Formula & Symmetry & System & Method & Remark & Result \\
\hline
amorphous SiO$_2$ surface bearing 4.1 OH groups per nm² & - & (cyclopentadienyl)tris(dimethylamido)hafnium adsorbed on a full inhibitor layer of 2,2,6,6-tetramethyl-3,5-heptanedione (enol) (bound by Hthd + OH* → C11H19O2* + H2O; 1.4 per nm²), less one molecule per cell,, 1.45 nm² supercell, gas pressure 10 Pa & transition-state theory on rev-vdW-DF2//r2SCAN+rVV10 & not checked against measurements; one patch of a glass that a learned potential made; the slab has a lower form; with estimated vibrations & log10(equilibrium coverage) of the molecularly adsorbed species at 250 °C, as a fraction of sites and with reactions neglected -7.2 \\
4H-SiC & P6$_3$mc, no. 186 & vacancy-assisted diffusion of substitutional As on Si sites, path: the lowest for long-range travel, charge +1 & HSE06 & a change of spin could lower the barrier; a rival form or path lies close; not checked against measurements & ΔV$_m$ (> 0 if the migration barrier rises under compression) 10.4 Å^3; rate of change of the diffusion barrier with equibiaxial tensile strain in the (001) plane -150 meV/%; min. dE_m/dε over orientations (uniaxial stress ∥ [100], tensile ε > 0) -143 meV/%; max. dE_m/dε over orientations (uniaxial stress ∥ [100], tensile ε > 0) 107 meV/% \\
second TS in the Hf-O bond-breaking reaction of the HfO$_2$ model cluster Hf(OH)$_3$-OHf(OH)$_3$ with HF$_2$⁻(aq) & - & 2 further explicit waters, etchant at 1 mol/L, a path on which the metal first binds the new group; at this point: H transfer & ωB97M-V/SMD//B3LYP-D4 & - & Wiberg bond index of the Hf–O bond to the leaving group 0.52; intrinsic atomic orbital (IAO) charge on the Hf center 1.73 e; IAO partial charge of the leaving oxygen atom -0.86 e \\
NO adsorbed on Ni-terminated δ-Ni2Si(100) (axes b < a < c) & - & - & RPBE//rev-vdW-DF2 & the same calculation in rev-vdW-DF2 missed its lab check & energy of adsorption (negative = exothermic) -1.77 eV; formation energy w.r.t. NH$_3$(g) + H$_2$O(g) + H$_2$(g) 2.33 eV \\
ordered Hf$_{0.5}$Zr$_{0.5}$O$_2$ & Pc, no. 7 & Al$_{Hf}$–Va$_{O}$, polar orthorhombic phase, Hf and Zr in alternate (001) planes, charge +2, spin 1/2, on the O site with 2 Hf and 2 Zr at a mean 2.19 Å, about C1 symmetry, nucleus: Zr with 6 O at 2.01 to 2.23 Å, 3.22 Å from the atom with the most spin & DD-PBE0 on HSE06 geometries & - & ⁹¹Zr quadrupole coupling constant C$_Q$ -63.7 MHz; site spin magnetisation (Voronoi-cell integration) -0.005 electrons \\
TiSi2 & Fddd & Ga on Si's site at the stacking fault on (001), with a shift of 1/4[110], axes b < a < c & RPBE on r2SCAN geometries & not checked against measurements & ΔE$_{seg}$ (site adjacent to the fault plane, nearest position, negative = segregation favored) 0.001 eV; ΔE$_{seg}$ (most favorable site near the fault, negative = segregation favored) -0.024 eV \\
β-Si3N4(0001) with 6.0 OH and 6.0 NH per nm² & - & reaction O-[C4H12NSi]* + Ru(EtCp)2 → O-Ru(EtCp)* + [C4H12NSi]EtCp (Ru(EtCp)2 = bis(ethylcyclopentadienyl)ruthenium) at a full inhibitor layer of bis(dimethylamino)dimethylsilane (bound by SiMe2(NMe2)2 + H* → SiC4H12N* + C2H7N; 2.0 per nm²), less one molecule per cell,, 1.50 nm² cell, gas at 10 Pa & transition-state theory on ωB97M-V//r2SCAN+rVV10 & not checked against measurements; from a constrained structure, not a true saddle; the final products' energy is unknown; the slab has a lower form; with estimated vibrations & log10 of net reaction events per site per second at 150 °C, disregarding competing reactions -63.1; log10 of net reaction events per site per second at 250 °C, disregarding competing reactions -51.2; log10 of net reaction events per site per second at 350 °C, disregarding competing reactions -43.1 \\
monoclinic HfO$_2$ & - & Si$_{Hf}$–Si$_{Hf}$, charge 0, atom: Si with 5 O at 1.72 to 1.91 Å, part of the defect & r2SCAN ΔSCF & such values missed their lab check; the frozen core may make Si's shifts 10 to 20% too large & Si 2p BE shift referenced to the silicon-on-hafnium defect with charge 0 -0.03 eV; Si 2p initial-state CLS vs. Si_Hf (q = 0) 0.13 eV; final-state relaxation contribution to the Si 2p BE shift (reference: Si on the Hf sublattice at charge 0) -0.16 eV \\
gas-phase ion-pair formation e⁻ + SnH(OMe)3 → SnH(OMe)2⁻ + OCH3⁺ (rearranged) + e⁻ & - & - & r2SCAN-D4//ωB97X-D3(BJ) & not checked against measurements & 0 K thermochemical limit for the reaction 7.95 eV \\
F on O's site in amorphous In-Ga-Zn oxide (In:Ga:Zn = 1:3:6) & - & at an O site originally bonded to Ga at 1.93 Å, Zn at 1.96 Å, Zn at 1.99 Å, Zn at 2.05 Å & r2SCAN & a learned potential made the glass; not checked against measurements; one site in one model; in a larger cell the conduction band may take its electrons & E$_{CBM}$ - E(+/-) -1.03 eV \\
a free-standing (101) film of 6 cation layers cut from tetragonal (P42/nmc) HfO2 & - & indexed on a 3.6 × 3.6 × 5.2 Å cell, 1×2 cell, bare, doped with 1 Si for Hf per 89 Å² cell, dopants in the outermost cation layer & r2SCAN+rVV10 & not checked against measurements; the doped film is only metastable; the k-mesh can miss a band edge & ionisation energy at the face closer to the dopants 7.14 eV; ionization energy (IE) on the side opposite the dopants 6.52 eV; electron affinity (EA) at the face closest to the dopants 2.93 eV; electron affinity of the far surface 2.31 eV; theoretical band gap (counting any surface states) 4.21 eV \\
diamond cubic Si & Fd-3m & Au on Si's site, in its lowest form at each charge & HSE06 & the spin is unsure; it may have changed its form & (0/-1) charge transition level above the VBM at -1% strain under uniaxial stress along [110], most favorable defect orientation 0.587 eV \\
Cu & Fm$\bar{3}$m, no. 225 & Si_Cu–P_Cu defect pair, supercell of 108 sites, pair distance 3.70 Å, ideal sites 3.57 Å apart, 4 shared host neighbours & r2SCAN & - & change in relaxation volume upon pair formation 0.0 Å^3; maximum displacement d$_{max}$ of the host atoms 0.03 Å; Bader charge on Si 0.09 e; d$_{min}$(Si-Cu) 2.50 Å; off-centre shift of silicon relative to its lattice site 0.05 Å; Bader charge on P -0.57 e \\
T-phase (P4mm) PbTiO$_3$ (001) layer between two grounded Pt (001) contacts & - & 17 cation planes thick, ending in PbO, fcc Pt strained to fit the film, abrupt single-domain model, with La in place of all the outermost cations at its top interface, polarized toward the top interface, at the interface that the polarization points toward & r2SCAN+rVV10 & not checked against measurements & interface distance d from the film's terminal cations to the electrode's first atomic layer 2.37 Å; buckling of the first electrode layer 0.05 Å; Bader charge per unit area of the electrode half nearer the interface -4.77 e/nm²; average Bader charge per O atom in the film's outermost O layer -1.23 e; signed distance from the film's outermost cation plane to its outermost oxygen atom (outward positive) -0.46 Å \\
missing oxygen atom in amorphous In-Ga-Zn oxide with In, Ga and Zn in the atomic ratio 2:1:2 & - & mean across samples & DD-PBE0 + transition-state theory with r2SCAN prefactors & a learned potential made the glass; not checked against measurements & log10 of the defect diffusion coefficient in cm²/s for charge state +2 at 100 °C -20.8; log10 of the defect diffusion coefficient in cm²/s for charge state +2 at 200 °C -16.8; log10 of the defect diffusion coefficient in cm²/s for charge state +2 at 300 °C -14.1; log10 of the defect diffusion coefficient in cm²/s for charge state +2 at 400 °C -12.3 \\
hydroxylated m-ZrO$_2$($\bar{1}$11), bridging OH coverage 4.5 nm⁻² & - & reaction SiMe3(NMe2) → SiMe3* + NMe2* (SiMe3(NMe2) = (dimethylamino)trimethylsilane), supercell area of 1.33 nm² & optB88-vdW//r2SCAN+rVV10 & r2SCAN+rVV10 missed its lab check on barriers; includes a rearrangement of the surface; the saddle may be that of another motion & activation barrier from the adsorbed state 1.35 eV \\
single Co adatom on a MoTe$_2$ monolayer & - & - & transition-state theory on rev-vdW-DF2 with r2SCAN+rVV10's prefactor & the same calculation in r2SCAN+rVV10 missed its lab check on barriers; the adatom is metastable, as it's lower once it enters or rearranges the surface; assumes that the spin changes freely along the path & jump rate per path along the easiest diffusion direction at 25 °C 4.1e-06 s⁻¹; jump rate per path along the easiest diffusion direction at 100 °C 0.022 s⁻¹; jump rate per path along the easiest diffusion direction at 250 °C 400 s⁻¹; jump rate per path along the easiest diffusion direction at 400 °C 93000 s⁻¹ \\
the gas-phase dissociative electron attachment e⁻ + Mo(PF3) → Mo⁻ + PF3 & - & - & PBE0-D3(BJ)//ωB97X-D3(BJ) & not checked against measurements; a ground state's spin is unsure & 0 K thermochemical limit for the reaction -0.17 eV \\
Si dangling bond (backed by three Si) with added H near the interface of HfO2/SiO2 on Si(001) (model 2) & - & 0.8 Å deep in Si, interface 1, top SiO$_2$/Si(001) interface & HSE06 & one site in one model & net spin polarization N↑ − N↓ in charge state 0 0.00 Bohr magnetons \\
reaction cyclo[C(CH3)CH2CH2CHCH]* → MeCpH* + H* on Ir(211) & - & MeCpH: 1-methylcyclopentadiene & harmonic transition-state theory on RPBE//rev-vdW-DF2 & - & log10 k$_{fwd}$ (s⁻¹) at 200 °C 9.9; log10 k$_{fwd}$ (s⁻¹) at 300 °C 10.4; log10 k$_{fwd}$ (s⁻¹) at 400 °C 10.7; log₁₀(k_−1/s⁻¹), reverse step, per site with θ = 1 for each reacting adsorbate, T = 300 °C 4.7 \\
amorphous In-Ga-Zn oxide (In:Ga:Zn = 1:2:1) & - & Ga atom (neighbours O at 1.82, 1.82, 1.87 and 1.88 Å; nearest metal Ga at 3.08 Å; 4.44 Å from the defect) at interstitial H (charge 0; as H on metal; nearest metals Zn at 1.9 Å, Ga at 2.7 Å, Ga at 3.0 Å, Ga at 3.2 Å and Zn at 3.4 Å) & HSE06 on r2SCAN geometries & a learned potential made the glass; the structure isn't a minimum in HSE06; this form is never the stable one in HSE06 & atomic s spin population ρ$_s$ in the PAW sphere 0.001 electrons; atomic p spin population (PAW sphere) 0.003 electrons; d contribution to the atomic spin moment inside the PAW sphere 0.001 electrons \\
Y-doped tetragonal (P42/nmc) Hf$_{0.5}$Zr$_{0.5}$O$_2$ with Y on 12.5% of cation sites and compensating vacancies on 3.12% of O sites & - & on a (001) polar-phase template at +2% epitaxial strain, in its own energetically favored orientation, one Hf$_{14}$Zr$_{14}$Y$_4$O$_{62}$ quasirandom configuration & LDA & not checked against measurements; the tetragonal cell is distorted, and is tetragonal only on average & mean electronic dielectric constant 5.13 \\
cubic SrTiO$_3$ & - & Zr$_{Sr}$ center & DD-RSH-CAM & less sure for a partly filled d or f shell & E(2+/+) - E$_{VBM}$ 3.87 eV; E$_{CBM}$ - E(2+/+) 0.40 eV \\
*AlH(CH$_3$)$_2$ + *TaF$_5$ → *AlH(CH$_3$)$_2$F + *TaF$_4$ on Al-terminated Al$_3$Ta(110) & - & - & optB88-vdW//rev-vdW-DF2 & this method puts whole depositions too far uphill & ΔE$_{rxn}$ (species adsorbed separately) -0.47 eV \\